| Formula | Space group | Case | Theory | Remark | Electron work function [eV] |
|---|---|---|---|---|---|
| (110) RuRhPt₂Al₄ surface | P4mm | film thickness 8.7 Å | PBEsol | - | 4.86 |
| BaVS₃ | - | (110)-oriented film, ca. 11 Å thick, outermost sulfur exchanged for tellurium | r2SCAN | doubtful | 4.15 |
| (100) Mn₄Co₃Ni surface | I4/mmm | film thickness 10.0 Å | r²SCAN+rVV10 | - | 4.45 |
| VPt3S2Se6 | - | Bi substituting for S (next to 3 Pt) in a sheet, 1 in 6 | HISS | doubtful: this k-mesh is coarse for a metal | 5.92 |